First-principles data

BaH2 (Fm-3m) | SCAN | calculated smallest direct gap 2.335 eV
InGa2As3 (P63mc) | DFT (PBEsol) | volume 25 Å³/atom